Task: estimate the PBE+D3(BJ) result for orthorhombic ordered SnS1.5Se0.5 in Pmc21, #26 (+2.4% uniaxial strain along [010], other dimensions held).
Answer: mean electron mass 0.34 electron masses

Task: estimate the r2SCAN meta-GGA result for monoclinic SnPTe3 in P21/c, #14.
Answer: mean electron mass 0.35 electron masses